Computed values

[transition-state theory on r²SCAN+rVV10] pristine Ru(0001), reaction [C4H9S]* + MoO2Cl2 → Cl* + [C4H9S]MoO2Cl* at a full inhibitor layer of butanethiol (bound by BuSH → C4H9S* + ½ H2; 5.7 per nm²), less one molecule per cell,, 1.57 nm² periodic slab, gas held at 10 Pa (remark: not checked against measurements; from a constrained structure, not a true saddle; the adsorbed precursor is ionized, so this holds only at about one per cell; the top may be a constrained point on the way into the layer; with estimated vibrations): log10 of the pre-exponential factor for the reaction from the adsorbed state in s⁻¹ at 400 °C = 12.2, decadic logarithm of the rate coefficient in s⁻¹ for reaction out of the adsorbed state at 400 °C = 5.5
[RPBE-D3//r²SCAN+rVV10] Hf(NMe2)4 adsorbed on bare Si0.5Ge0.5(100), with buckled dimers (p(2×2)), coverage 0.82 per nm², intact (remark: the same calculation in r2SCAN+rVV10 missed its lab check; one random arrangement of the alloy; a bond of the surface opens): binding energy to the surface (negative if bound) = -3.13 eV
[LAK on r²SCAN geometries] In2O3 (amorphous), O atom (bonded to 4 In; 3.88 Å from the defect) at interstitial H (charge +1; as a hydroxyl; nearest metals In at 2.5 Å, In at 2.6 Å, In at 2.7 Å, In at 2.7 Å and In at 2.7 Å) (remark: such values missed their lab check; a learned potential made the glass): ¹⁷O quadrupole coupling constant (C_Q) = 1.75 MHz
[transition-state theory on r²SCAN+rVV10] a-Ta2O5 slab with 4.7 surface OH per nm², HfCl4 adsorbed on a full inhibitor layer of aniline (bound by aniline + OH* → C6H6N* + H2O; 3.9 per nm²), 1.27 nm² periodic slab, gas held at 10 Pa (remark: not checked against measurements; one patch of a glass that a learned potential made; the slab has a lower form; with estimated vibrations): log10(θ) at adsorption-desorption equilibrium for the intact molecule, 250 °C, reactions ignored = -7.4
[r²SCAN+rVV10] otherwise H-terminated 4H-SiC(0001) with bilayer steps, reaction H(g) + CH3* → CH4(g) (abstraction by a radical) at a surface C atom at a step's edge, next to an H-covered C atom, in-plane cell area 2.62 nm² (remark: not checked against measurements): net reaction energy including product desorption, from separated reactants to separated products = -1.48 eV
[PBE0-D3(BJ)//ωB97X-D3(BJ)] the gas-phase ion-pair formation e⁻ + Zr(MeCp)Me(OMe) → Zr(MeCp)Me⁺ + OCH3⁻ + e⁻ (remark: not checked against measurements): thermodynamic threshold energy at 0 K = 9.14 eV
[ωB97M-V/SMD//B3LYP-D4 with no outer waters] ligand-exchange equilibrium [Fe(H2O)6]³⁺ + C3H5O3⁻ ⇄ [Fe(C3H5O3)(H2O)4]²⁺ + 2 H2O in aqueous medium, ligand, in any protonation state: L-lactate (remark: this method missed its lab check; the method's mean absolute error on like measurements is 8.1 log units): log K for binding at 25 °C = 15.0, Δ_rG⦵(25 °C) = -85.4 kJ/mol
[ωB97X-D3(BJ)] gaseous WO2Me⁺, singlet, cation of: methyldioxotungsten: W partial atomic charge (Hirshfeld) = 1.24 e, per-atom O Hirshfeld charge = -0.18 e, charge on the methyl ligand from Hirshfeld population analysis = 0.13 e
[ωB97X-D3(BJ)] gas-phase reaction HCl + cyclo[OSiH2OSiH2OSiH2] → HOSiH2OSiH2OSiH2Cl, second reactant: a molecular model of a siloxane ring of three Si; surface modeled: silica: Si Hirshfeld charge (reaction site, product) = 0.44 e
[r²SCAN+rVV10] tetragonal (P42/nmc) ZrO2 with Ce on 12.5% of the cation sites, with the dopants clustered on neighbouring sites, stress-free, Zr28Ce4O64 cell (remark: not checked against measurements): orientationally averaged ε_∞ = 5.35
[ωB97M-V/SMD//B3LYP-D4] hydrolysis of the Si–N bond in the silicon nitride cluster model Si(NH2)(OH)2-NHSiH3 by water in aqueous solution, associative reaction in pure water with 3 more waters included explicitly (remark: this method missed its lab check): E_el(INT3, adduct) − E_el(separated reactants) = -46.1 kJ/mol, electronic energy of the fourth transition state (Si–N bond breaking) with respect to the isolated reactants = -41.8 kJ/mol, electronic energy of the exit-channel complex relative to the separated-reactant asymptote = -98.5 kJ/mol
[transition-state theory on optB88-vdW//r²SCAN+rVV10] a-Al2O3 slab with 7.2 surface OH per nm², reaction O-H* + SiMe2Cl2 → O-SiMe2Cl* + HCl (SiMe2Cl2 = dichlorodimethylsilane), 1.11 nm² periodic slab, gas held at 10 Pa (remark: r2SCAN+rVV10 missed its lab check on sticking probabilities; one patch of a glass that a learned potential made; the adsorbed product is no minimum; the slab has a lower form): common logarithm of the net per-site reaction rate in s⁻¹ at 150 °C, competition from other reactions ignored = 4.4, common logarithm of the net per-site reaction rate in s⁻¹ at 250 °C, competition from other reactions ignored = 4.3, common logarithm of the net per-site reaction rate in s⁻¹ at 350 °C, competition from other reactions ignored = 4.3, common logarithm of the net per-site reaction rate in s⁻¹ at 450 °C, competition from other reactions ignored = 4.2
[ωB97X-D3(BJ)] gas-phase reaction Mo(MeCp)(CO)(NO) + Si(NH2)4 → MoH(NHSi(NH2)3)(MeCp)(CO)(NO), second reactant: a molecular model of an amino group; surface modeled: silicon nitride: molar reaction entropy Δ_rS at T = 298 K and p = 1 bar = -178.5 J/(mol K), zero-point energy correction to the reaction enthalpy = -3.9 kJ/mol
[rev-vdW-DF2] Mo((CH3)3CN)2(CH3NCH2)(N(CH3)2) adsorbed on Mo(110) precovered with 14.3 Si per nm², simulation cell of 1.75 nm² in the surface plane (remark: the surface itself rearranges; an adsorbed state may be short-lived): net charge of the adsorbed species by Bader analysis = -2.25 e, work-function difference between the surface with and without the adsorbate = -1.23 eV, highest unscaled harmonic adsorbate frequency ω_max = 3100 cm^-1
[r²SCAN-D4//ωB97X-D3(BJ)] gas-phase dissociative ionization e⁻ + InMe(iBu) → In(iBu)⁺ + CH3 + 2 e⁻ (remark: not checked against measurements): thermodynamic threshold energy at 0 K = 7.77 eV
[rev-vdW-DF2//r²SCAN+rVV10] initially clean Al(100) after adsorption of 0.8 F atoms per nm², removal of one surface atom as Al(g), lateral cell area of 1.27 nm² (remark: not checked against measurements; an upper bound): energy cost of removal at the easiest site found, with any ligands abstracted from the surface = 3.66 eV
[PBEsol on rescaled r²SCAN geometries (VASP)] GaP (gallium monophosphide) (F-43m, cubic), interstitial Cu atom at an intrinsic stacking fault (ISF) on (111), net charge +1 e (remark: not checked against measurements; uncertain by about 0.005 eV from the potential step across the fault): minimum segregation energy over sites in the planar fault, for the side of the polar fault on which the defect has the lower energy, negative if bound to the fault = 0.086 eV, dopant segregation energy at the most favorable site near the fault, taken from the side of the polar fault with the lower dopant energy, negative values meaning segregation is favored = -0.015 eV
[HSE06 on r²SCAN geometries] InP (indium monophosphide) (F-43m, cubic), ordered alloy with carbon at a site fraction x = 1/8 on the indium sublattice, neutral In7CP8 supercell, space group F-43m, (111)[11-2] shear, all other stress components relaxed (remark: not checked against measurements; a rough estimate, from a coarse k-mesh; earlier instabilities weren't tested): theoretical strength in shear τ_th (estimated at the strain of the r²SCAN stress peak) = 3.15 GPa
[DFT-PBEsol] lutetium-doped wurtzite GaN (16.7% of cation sites), -3% biaxially strained (0001) film, disorder represented by a single Ga40Lu8N48 SQS, concerted polarization flip through the flat-layered hexagonal structure (remark: not checked against measurements): ferroelectric switching barrier = 545.5 meV per formula unit, energy of the switched state referenced to the as-built state, dopants staying on the same sites = 2.2 meV per formula unit, ferroelectric polarization P_s along c, half of the total reversal 2P_s = 136.6 μC cm⁻²
[DFT-PBEsol] (La,Al):HfO2, tetragonal P42/nmc, 3.12% La plus 3.12% Al cation-site substitution with compensating vacancies on 1.56% of O sites, zero pressure, one Hf30LaAlO63 SQS (remark: not checked against measurements; the tetragonal cell is distorted, and is tetragonal only on average): orientationally averaged ε_∞ = 5.12
[ωB97M(2) with measured sublimation enthalpies and rev-vdW-DF2's formation energy of the solid] reaction Ru(C6H6)(chd)(g) + AlCl3(g) + 1/2 H2(g) → RuAl(s) + 2 C6H6(g) + 3 HCl(g), chd: 1,3-cyclohexadiene (remark: the same calculation in ωB97M-V missed its lab check): ΔH_298K for the reaction = 1.39 eV
[RPBE + Boltzmann transport] orthorhombic ScRuSi (remark: the same calculation in r2SCAN missed its lab check; the mean free path is too short for Boltzmann transport to be reliable): electron mean free path λ along a at 295 K, from the ρλ product and the phonon-limited resistivity = 1.78 nm, EMFP at 295 K, ∥ b (ρλ product / phonon-limited resistivity) = 2.05 nm, c-axis electron mean free path at 295 K, ρλ/ρ_ph = 1.79 nm, a-axis electron mean free path at 295 K (current-weighted average) = 2.03 nm, b-axis electron mean free path at 295 K (current-weighted average) = 2.28 nm, current-weighted electron mean free path along the c axis at 295 K = 2.00 nm
[PBEsol + Boltzmann transport with a constant mean free path] Zr2Sb (I4/mmm), r2SCAN structure (remark: the same calculation in r2SCAN missed its lab check; so anisotropic that a polycrystal's value can lie far from the mean): ordinary low-field Hall coefficient R_H for B ∥ a at 295 K (negative for electrons) = 3.86 ×10⁻¹⁰ m³/C, ordinary Hall coefficient R_0 in the low-field limit (T = 295 K, H ∥ c, negative for electrons) = 0.207 ×10⁻¹⁰ m³/C, ordinary ⟨R_H⟩ (295 K, B → 0, orientation average) = 2.64 ×10⁻¹⁰ m³/C
[one-shot HSE06 on r²SCAN+rVV10 orbitals and geometries] freestanding (001)-oriented HfO2 thin film 6 cation layers thick, cut from the ferroelectric orthorhombic Pca2_1 phase, polar c axis, 1 O replaced by N on the positive surface and as many H⁺ adsorbed on the negative surface per 26 Å² cell (remark: this method missed its lab check; sensitive to the arrangement of H; the k-mesh can miss a band edge): bulk-referenced IP on the positive side of the polarization = 8.19 eV, IP (bulk VBM, P⁻ surface) = 7.63 eV
[r²SCAN+rVV10] β-Si3N4(0001) (clean surface), etch step HCl(g) → Cl (on 1 Si) + H (on 1 N) (HCl splitting its H-Cl bond, starting over Si and N), periodic slab with a lateral area of 1.50 nm² (remark: the surface is metastable, as it has a lower form): slab valence band maximum (VBM) including surface states, relative to vacuum, before reaction = -6.21 eV, slab LUMO energy vs. vacuum before the reaction step = -3.33 eV, Δμ_z per cell (surface with adsorbed products − initial surface, z pointing out of the surface) = 0.04 e Å
[r²SCAN+rVV10] freestanding (111)-oriented Hf0.5Zr0.5O2 thin film 5 cation layers thick, cut from the ferroelectric orthorhombic Pca2_1 phase, [001] polar axis, layer-by-layer Hf/Zr ordering, biaxial strain ε = +1.5%, adsorbate-free (remark: not checked against measurements; includes the effect of the field from its faces' net charge): slab excess energy over the equally strained bulk, divided by the combined area of both faces = 1.685 J m-2, total energy minus that of the strain-free bulk P21/c structure = 547.2 meV per cation
[ωB97M-V/C-PCM//B3LYP-D4] aqueous cleavage of the Zn-O bond of Zn(OH)(H2O)2-OZn(OH)(H2O)2 (a cluster model of an oxide of In, Ga, Zn or Sn, such as IGZO or ITO) by acid hydrolysis with H3O⁺, hydrolysis in 1 M etchant with 3 extra explicit solvent waters (remark: this method missed its lab check; the change with temperature is unreliable; a structure keeps a stray imaginary mode; the metal has fewer neighbors than in many solids, so may react far more easily than its film; the metal may hold too few waters; ωB97M-V's barriers on metals are below measured ones; forms with a further bridge, which can be much lower, were left out): per-bond log10 TST rate (rate in s⁻¹) for 1 M etchant at T = 80 °C = 8.7, per-bond log10 TST rate (rate in s⁻¹) for 1 M etchant at T = 160 °C = 9.5
[r²SCAN-D4//ωB97X-D3(BJ)] the gas-phase dissociative electron attachment e⁻ + InMe2(NHMe) → InMe2⁻ + NHMe (remark: not checked against measurements): thermodynamic threshold energy at 0 K = 1.51 eV
[BEEF-vdW on rescaled rev-vdW-DF2 geometries] Al/Sc-terminated Al3Sc(111) with one Al atom 2.5 Å below the surface replaced by H, H sits at the side of the vacancy, whose formation is included (remark: the same calculation in rev-vdW-DF2 missed its lab check on pure metals; metastable, as the impurity lies lower away from the site): substitution energy (H taken from gaseous ½ H2, Al returned to solid Al) = 1.73 eV, E_seg (vs. equivalent site 4.9 Å deep, negative when this site is preferred) = -0.05 eV
[RPBE] iridium adatom on tantalum (110) (remark: the same calculation in r2SCAN+rVV10 missed its lab check on barriers): E_d (hopping, easiest direction) = 0.748 eV
[PBE0-D3(BJ)//ωB97X-D3(BJ)] electron-attachment-induced fragmentation of vapor-phase TaFCl4 into TaFCl3⁻ and neutral Cl (remark: not checked against measurements): thermodynamic threshold energy at 0 K = 2.08 eV
[ωB97M-V/SMD//B3LYP-D4] fourth transition state in the aqueous cleavage of the Si-N bond of Si(OSiH3)2(NH2)-NHSiH3 (a cluster model of silicon oxynitride) by HF with H3O⁺, 3 further explicit waters, etchant at 1 mol/L, its parts already together, associative path; at this point: Si-N breaks: Si–N(leaving group) Wiberg bond index = 0.04, IAO-derived charge of the silicon center = 1.92 e, IAO charge q(N) of the leaving atom = -1.02 e